amorphous SiBCN containing 8 atomic percent hydrogen (modeled as Si28B24N54C8H10), reaction Si-N + H2O → Si-OH + H-N of one molecule with one Si-N bond, at one Si–N bond (1.86 Å) chosen for its low-lying transition state, where the attacked Si has 3 N and 1 C neighbors and the leaving N has 3 Si, at 107° and 119° to the bond | transition-state theory on r²SCAN+rVV10 (remark: not checked against measurements; the glass is a bond-switching model; no tunnelling or back reaction) | log10 of the prefactor in s⁻¹ (including the zero-point term, 25 °C) 14.4 | log10 of the prefactor in s⁻¹ (including the zero-point term, 400 °C) 13.6 | log10 of the prefactor in s⁻¹ (including the zero-point term, 900 °C) 13.4
dissociation of an isolated NHBr molecule into NH and Br⁻ upon capture of a free electron | PBE0-D3(BJ)//ωB97X-D3(BJ) (remark: not checked against measurements) | thermochemical threshold energy at 0 K -1.02 eV